formula, symmetry, functional, remark, formation energy [eV/atom]
trigonal PbSi3C2Ge2, "P3m1, #156", DFT (LDA), doubtful: it includes the strain energy of another functional's geometry, 0.2
cubic ordered PbHf0.5Ti0.5O3, "Fm-3m, #225", DFT-PBE, doubtful: it includes the strain energy of another functional's geometry, -2.5
orthorhombic GaNiSm, "Pnma, #62", DFT-PBE, -, -0.6
monoclinic Hg2CdS3, "Cm, #8", DFT (LDA), doubtful: it includes the strain energy of another functional's geometry, -0.4
BaWSb2, I4/mmm, DFT-PBEsol, -, -0.3
orthorhombic ordered NbZr0.5Ti0.5O4, "Pmm2, #25", DFT-PBEsol, -, -2.9
trigonal Pt2CoSi6, "P-3m1, #164", DFT (LDA), doubtful: it includes the strain energy of another functional's geometry, -0.5
hexagonal ordered Ga0.5Sc0.5N, "P-6m2, #187", DFT-PBE, -, -1.1